Simulation summary

HgC2H6 (space group P21/c) by r²SCAN+D4 → crystal density 3.90 g/cm3, signed distance to the hull of all other phases (positive above) 175 meV atom⁻¹
KH3PO4F (space group P1) by r²SCAN+rVV10 → crystal density 2.17 g/cm3, atomisation energy per atom 4.32 eV atom⁻¹
orthorhombic CsLaZnTe₃ (space group Cmcm) by DFT-r2SCAN → crystal density 5.01 g/cm3, signed distance to the hull of all other phases (positive above) -5 meV atom⁻¹, atomisation energy per atom 3.52 eV atom⁻¹; vs experiment: density = 5.248 g/cm³ (orthorhombic, 153 K, calculated from X-ray cell)
triclinic nickel(III) fluoride (space group P1̄) by r²SCAN+U → crystal density 4.49 g/cm3, signed distance to the hull of all other phases (positive above) 9 meV atom⁻¹
Cs2VF5 (space group P4/mmm) by r²SCAN+U → crystal density 3.92 g/cm3, signed distance to the hull of all other phases (positive above) -27 meV atom⁻¹
(H3O)MgF3·6H2O (space group P31c) by r²SCAN+D3 → crystal density 1.66 g/cm3, signed distance to the hull of all other phases (positive above) 21 meV atom⁻¹
LiCuVO4 (space group Imma) by DFT-r2SCAN → crystal density 4.34 g/cm3, signed distance to the hull of all other phases (positive above) 3 meV atom⁻¹, atomisation energy per atom 5.10 eV atom⁻¹
tetragonal Ba₂Mn₄GeP₃ (space group P4/mmm) by DFT-r2SCAN → crystal density 5.09 g/cm3, signed distance to the hull of all other phases (positive above) 26 meV atom⁻¹, atomisation energy per atom 3.99 eV atom⁻¹, total density of states (TDOS) at E_F 0.09 per eV per atom